Simulation summary

TASK gives defect complex of an oxygen vacancy and an added hydrogen atom near the a-Al2O3/a-InGaZn4O7 heterointerface (d_int = 1.0 Å (in a-InGaZn4O7, from interface #1)) (remark: one site in one model; the passivant doesn't stay bonded at the defect; includes a wider rearrangement of the stack; its depth differs with its charge; the same calculation in HSE06 missed its lab check) a (+3/+1) charge transition level above the VBM of amorphous InGaZn4O7 of 1.24 eV.